When the aqueous conversion of [Fe(C5H11NO2S)(OH)(H2O)4]²⁺ (octahedral, sextet, ligand bound by 1 carboxyl O, protonated at amine N) to [Fe(C5H11NO2S)(OH)(H2O)3]²⁺ (octahedral, sextet, ligand bound by 1 carboxyl O and 1 thioether S, protonated at amine N) (balanced by liquid water; ligand, in any protonation state: L-methioninate) is calculated with r²SCAN-D4/SMD//B3LYP-D4 with no outer waters (remark: not checked against measurements), the standard Gibbs energy change at 25 °C is -5.6 kJ/mol.

When the aqueous conversion of [Mn(H3SiO4)(OH)(H2O)4] (octahedral, sextet, ligand bound by 1 O, protonated at O ×3) to [Mn(H3SiO4)(OH)(H2O)2] (tetrahedral, sextet, ligand bound by 1 O, protonated at O ×3) (balanced by liquid water; ligand, in any protonation state: silicate) is calculated with r²SCAN-D4/SMD//B3LYP-D4 with no outer waters (remark: not checked against measurements), the standard Gibbs energy change at 25 °C is 14.4 kJ/mol.

When the aqueous conversion of [WO(C7H4O3)(OH)2(H2O)] (octahedral, singlet, ligand bound by 1 carboxyl O and 1 phenolic O) to [WO2(C7H5O3)(OH)(H2O)] (octahedral, singlet, ligand bound by 1 carboxyl O and 1 phenolic O, protonated at carboxyl O) (balanced by liquid water; ligand, in any protonation state: salicylate) is calculated with ωB97M-V/SMD//B3LYP-D4 with 12 explicit outer waters and a learned potential's vibrations (remark: not checked against measurements; unsure by about 10 kJ/mol), the standard Gibbs energy change at 25 °C is 14.0 kJ/mol.

We ran PBE0-D3(BJ)/SMD//B3LYP-D4 with no outer waters on the aqueous conversion of [Sr(C6H5O2)(H2O)7]⁺ (square antiprismatic, singlet, ligand bound by 1 phenolic O, protonated at phenolic O) to [Sr(C6H5O2)(H2O)6]⁺ (dodecahedral, singlet, ligand bound by 1 phenolic O and 1 phenolic OH, protonated at coordinated phenolic O) (balanced by liquid water; ligand, in any protonation state: catecholate) (remark: not checked against measurements) and found that its standard Gibbs energy change at 25 °C is -4.9 kJ/mol.

We ran r²SCAN-D4/SMD//B3LYP-D4 with no outer waters on the aqueous conversion of [Hf(C7H5O2)(OH)3(H2O)2] (distorted pentagonal bipyramidal, singlet, ligand bound by 2 carboxyl O) to [Hf(C7H5O2)(OH)3(H2O)3] (capped octahedral, singlet, ligand bound by 1 carboxyl O) (balanced by liquid water; ligand, in any protonation state: benzoate) (remark: not checked against measurements) and found that its standard Gibbs energy change at 25 °C is 14.5 kJ/mol.

We ran PBE0-D3(BJ)/SMD//B3LYP-D4 with no outer waters on the aqueous conversion of [Sc(C3H2O4)(OH)(H2O)4] (pentagonal bipyramidal, singlet, ligand bound by 2 carboxyl O) to [Sc(C3H2O4)(OH)(H2O)3] (octahedral, singlet, ligand bound by 2 carboxyl O) (balanced by liquid water; ligand, in any protonation state: malonate) (remark: not checked against measurements) and found that its standard Gibbs energy change at 25 °C is -15.3 kJ/mol.

When the aqueous conversion of [Sb(C3H2O4)(OH)4]⁻ (octahedral, singlet, ligand bound by 2 carboxyl O) to [Sb(C3H3O4)(OH)5]⁻ (octahedral, singlet, ligand bound by 1 carboxyl O, protonated at carboxyl O) (balanced by liquid water; ligand, in any protonation state: malonate) is calculated with r²SCAN-D4/SMD//B3LYP-D4 with no outer waters (remark: not checked against measurements), the standard Gibbs energy change at 25 °C is 13.2 kJ/mol.

When the aqueous conversion of [Sb(H2PO4)2(OH)(H2O)] (seesaw, singlet, ligand bound by 2 phosphoryl O, protonated at phosphoryl O ×4) to [Sb(HPO4)(H2PO4)(H2O)2] (seesaw, singlet, ligand bound by 2 phosphoryl O, protonated at phosphoryl O ×3) (balanced by liquid water; ligand, in any protonation state: phosphate) is calculated with PBE0-D3(BJ)/SMD//B3LYP-D4 with no outer waters (remark: not checked against measurements), the standard Gibbs energy change at 25 °C is 4.8 kJ/mol.

We ran r²SCAN-D4/SMD//B3LYP-D4 with no outer waters on the aqueous conversion of [Ni(C3H4N2)2(OH)(H2O)3]⁺ (octahedral, triplet, ligand bound by 2 ring N, protonated at ring N ×2) to [Ni(C3H3N2)(C3H4N2)(H2O)4]⁺ (octahedral, triplet, ligand bound by 2 ring N, protonated at ring N) (balanced by liquid water; ligand, in any protonation state: imidazole) (remark: not checked against measurements) and found that its standard Gibbs energy change at 25 °C is 5.8 kJ/mol.

We ran LC-ωPBE-D3(BJ)/SMD//B3LYP-D4 with no outer waters on the aqueous conversion of [ScCl2(OH)(H2O)3] (distorted octahedral, singlet) to [ScCl2(OH)(H2O)4] (pentagonal bipyramidal, singlet) (balanced with H2O(l)) (remark: not checked against measurements) and found that its standard Gibbs energy change at 25 °C is 34.6 kJ/mol.

When the aqueous conversion of [NiCl4(H2O)2]⁻ (octahedral, doublet) to [NiCl4]⁻ (tetrahedral, quartet) (balanced with H2O(l)) is calculated with ωB97M-V/SMD//B3LYP-D4 with no outer waters (remark: not checked against measurements), the standard Gibbs energy change at 25 °C is -10.7 kJ/mol.

When the aqueous conversion of [Ti(C3H2O4)(H2O)4]⁺ (octahedral, doublet, ligand bound by 2 carboxyl O) to [Ti(C3H3O4)(OH)(H2O)4]⁺ (octahedral, doublet, ligand bound by 1 carboxyl O, protonated at carboxyl O) (balanced by liquid water; ligand, in any protonation state: malonate) is calculated with PBE0-D3(BJ)/SMD//B3LYP-D4 with no outer waters (remark: not checked against measurements), the standard Gibbs energy change at 25 °C is 14.9 kJ/mol.

When the aqueous conversion of [Sc(C3H3O4)(H2O)5]²⁺ (pentagonal bipyramidal, singlet, ligand bound by 2 carboxyl O, protonated at carboxyl O) to [Sc(C3H3O4)(H2O)7]²⁺ (dodecahedral, singlet, ligand bound by 1 carboxyl O, protonated at carboxyl O) (balanced by liquid water; ligand, in any protonation state: malonate) is calculated with ωB97M-V/SMD//B3LYP-D4 with 12 explicit outer waters and a learned potential's vibrations (remark: not checked against measurements; unsure by about 10 kJ/mol), the standard Gibbs energy change at 25 °C is 9.0 kJ/mol.

When the aqueous conversion of [V(C6H4O2)(H2O)4]⁺ (octahedral, triplet, ligand bound by 2 phenolic O) to [V(C6H5O2)(OH)(H2O)4]⁺ (octahedral, triplet, ligand bound by 1 phenolic O, protonated at phenolic O) (balanced by liquid water; ligand, in any protonation state: catecholate) is calculated with r²SCAN-D4/SMD//B3LYP-D4 with no outer waters (remark: not checked against measurements), the standard Gibbs energy change at 25 °C is 25.2 kJ/mol.

We ran PBE0-D3(BJ)/SMD//B3LYP-D4 with no outer waters on the aqueous conversion of [Fe(C4H5NO4)(H2O)3]⁺ (distorted octahedral, sextet, ligand bound by 1 amine N and 2 carboxyl O) to [Fe(C4H5NO4)(H2O)4]⁺ (capped trigonal prismatic, sextet, ligand bound by 1 amine N and 2 carboxyl O) (balanced by liquid water; ligand, in any protonation state: iminodiacetate) (remark: not checked against measurements) and found that its standard Gibbs energy change at 25 °C is 28.1 kJ/mol.

When the aqueous conversion of [Fe(C2O4)2(H2O)2]²⁻ (octahedral, quintet, ligand bound by 4 carboxyl O) to [Fe(C2O4)2(H2O)3]²⁻ (octahedral, quintet, ligand bound by 3 carboxyl O) (balanced by liquid water; ligand, in any protonation state: oxalate) is calculated with r²SCAN-D4/SMD//B3LYP-D4 with no outer waters (remark: not checked against measurements), the standard Gibbs energy change at 25 °C is 26.5 kJ/mol.